{"compound": "β-niobium oxynitride", "system": "N self-interstitial (Nᵢ)", "method": "HSE06", "remark": "further charges may be stable", "(+3/+1) charge transition level above the VBM [eV]": 0.78, "(+3/+1) charge transition level below the CBM [eV]": 1.99, "(+1/-1) charge transition level above the VBM [eV]": 1.71, "(+1/-1) charge transition level below the CBM [eV]": 1.05}
{"compound": "trigonal Sr₃P₆O₆N₈", "space_group": "#147", "system": "C dopant on an O site (C_O)", "method": "r2SCAN with HSE06 band edges", "(+4/+3) charge transition level above the VBM [eV]": 0.15, "(+4/+3) charge transition level below the CBM [eV]": 5.86, "(+3/+2) charge transition level above the VBM [eV]": 0.48, "(+3/+2) charge transition level below the CBM [eV]": 5.53, "(+2/+1) charge transition level above the VBM [eV]": 0.88, "(+2/+1) charge transition level below the CBM [eV]": 5.13}
{"compound": "tetragonal Ta₄Co₅As₅ (tantalum cobalt arsenide)", "space_group": "#82", "system": "S dopant on an As site (S_As), site 2c at 0 0.5 0.25", "method": "HSE06", "(+1/0) charge transition level above the VBM [eV]": 1.83, "(+1/0) charge transition level below the CBM [eV]": 0.05}
{"compound": "triclinic SnPF₇", "space_group": "#1", "system": "S dopant on a F site (S_F), site 1a at 0.03 0.95 0.43", "method": "HSE06", "remark": "further charges may be stable", "(+3/+2) charge transition level above the VBM [eV]": 1.22, "(+3/+2) charge transition level below the CBM [eV]": 5.02, "(+2/+1) charge transition level above the VBM [eV]": 1.36, "(+2/+1) charge transition level below the CBM [eV]": 4.89, "(+1/0) charge transition level above the VBM [eV]": 1.92, "(+1/0) charge transition level below the CBM [eV]": 4.32}
{"compound": "monoclinic magnesium metaphosphate", "space_group": "#15", "system": "N dopant on an O site (N_O), site 8f at 0.08 0.11 0.15", "method": "r2SCAN with HSE06 band edges", "remark": "further charges may be stable", "(0/-1) charge transition level above the VBM [eV]": 2.49, "(0/-1) charge transition level below the CBM [eV]": 5.25}
{"compound": "MgEr₂Se₄ spinel", "system": "Er monovacancy (V_Er)", "method": "r2SCAN+rVV10 with HSE06 band edges", "remark": "further charges may be stable; 4f levels left out", "(-2/-3) charge transition level above the VBM [eV]": 1.38, "(-2/-3) charge transition level below the CBM [eV]": 0.80}
{"compound": "YBiSe3", "space_group": "P21/m", "system": "Bi on Se's site, site 2e at 0.75 0.25 -0.02", "method": "HSE06", "remark": "further charges may be stable", "(+3/0) charge transition level above the VBM [eV]": 0.57, "(+3/0) charge transition level below the CBM [eV]": 1.35, "(0/-1) charge transition level above the VBM [eV]": 0.76, "(0/-1) charge transition level below the CBM [eV]": 1.16}
{"compound": "rutile germanium oxide", "system": "N–Si complex (N_O–Si_Ge)", "method": "r2SCAN", "(0/-1) charge transition level above the VBM [eV]": 1.60}